Computed values

* BAs (F4̄3m), O_i at the 90° B-core Shockley partial, Burgers vector 1/6⟨112⟩, line along ⟨110⟩, glide plane (111), core structure: glide set, with the double-period reconstruction, one defect per 13.5 Å of line: r²SCAN nearest-neighbour distance of O in the bulk, charge state 0 1.38 Å, Löwdin atomic charge on O in the bulk (q = 0) -0.59 e, ΔV_rel (bulk, q = 0) 12.5 Å³